First-principles data

Crystal & Space group & Case & Theory & Remark & Result \\
\hline
WSeTe & - & 2D sheet, uniaxial strain ε$_{xx}$ = +2.25%, x ∥ shortest lattice vector & LDA & doubtful & electron affinity 4.16 eV \\
MnF2 & - & sheet & PBEsol+U & - & maximum local spin moment 4.523 Bohr magnetons \\
tetragonal ZrVN$_{2}$ & P4/mmm & - & r2SCAN & doubtful: it includes the strain energy of another functional's geometry & formation energy per atom -1.54 eV/atom \\
Na3RbF4 & Cmmm & - & PBE & - & cell volume per atom 15.8 Å3/atom \\